C18H6Ca3O12 (space group R-3)
functional: r2SCAN and r2SCAN+rVV10
static dielectric constant: 5